Computed values

crystal  space group  functional  remark  total magnetic moment per atom [μB/atom]  measured
Hf-Re-Co-Ir compound HfRe₃CoIr₃  No. 187  r2SCAN meta-GGA  -  0.00  -
γ′-TiNi₃  -  r2SCAN meta-GGA  -  0.00  -
manganese iron silicide (Mn₂Fe₃Si)  No. 99  r2SCAN meta-GGA  the magnetic order is undecided  1.13  -
V₂SiO₄  No. 51  r2SCAN meta-GGA  -  0.00  -
beta-tridymite SiO₂  No. 194  r2SCAN meta-GGA  -  0.00  -
BiGaGe₇O₁₈  No. 113  r2SCAN meta-GGA  -  0.00  -
Hf-Ti-Cd-Sn compound Hf₇Ti₂CdSn₂  No. 123  r2SCAN meta-GGA  -  0.00  -
Nd-Pt-Al compound NdPtAl  No. 62  r2SCAN meta-GGA  4f moments left out  0.00  -
tantalum oxide (Ta₃O)  No. 12  r2SCAN meta-GGA  -  0.00  -
Sc5W2AlB8C2  P-6m2  r2SCAN+rVV10  -  0.00  -
copper magnesium aluminum sulfide (CuMg₂AlS₄)  No. 31  r2SCAN meta-GGA  -  0.00  -
rock-salt ScSb  -  r2SCAN meta-GGA  -  0.00  -
CaCdHf2O6  Pmc21  r2SCAN meta-GGA  -  0.00  -
beta-Si₃N₄  No. 176  r2SCAN+rVV10  -  0.00  -
Mn-V-Al compound Mn₂VAl  No. 225  r2SCAN meta-GGA  -  1.04  saturation moment per atom 0.455 μB (L2_1)
manganese iron boride (Mn₂FeB₂)  No. 119  r2SCAN meta-GGA  -  1.36  -
antiperovskite Ca₃SnO  No. 221  r2SCAN meta-GGA  -  0.00  -
Co-Ni compound CoNi₃  No. 51  r2SCAN meta-GGA  -  1.02  CoNi3 (Fm-3m): saturation moment per atom 0.9 μB (extrapolated to 0 K and infinite field, magnetic induction)
MgPd2  I4/mmm  r2SCAN meta-GGA  -  0.00  -
Hf-Ru-Rh-In compound HfRuRhIn  No. 216  r2SCAN meta-GGA  -  0.00  -
palladium aluminum oxide (PdAlO₂)  No. 166  r2SCAN meta-GGA  -  0.00  -
zirconium tantalum gallium boride (Zr₂Ta₂GaB₆)  No. 187  r2SCAN meta-GGA  -  0.00  -
Ti4Mn2O  Fd-3m  r2SCAN meta-GGA  -  0.34  -
scandium indium oxide (Sc₃InO)  No. 221  r2SCAN meta-GGA  -  0.00  -
ruthenium boride (RuB)  No. 187  r2SCAN meta-GGA  -  0.00  -
Ti₂Ni₈IrPtAl₄  No. 123  GGA-PBEsol  -  0.00  -
B2 YAl  -  r2SCAN meta-GGA  -  0.00  -
hafnium molybdenum nickel boride (HfMoNiB₂)  No. 44  r2SCAN meta-GGA  -  0.00  -
CsY₃ThCoNi₂C₉  No. 31  r2SCAN meta-GGA  -  0.00  -
La2Ru2Si2O  P-4m2  GGA-PBEsol  the magnetic order is undecided  0.08  -
A15 Cr  -  r2SCAN meta-GGA  -  0.00  -
t-HfO₂  -  r2SCAN meta-GGA  -  0.00  -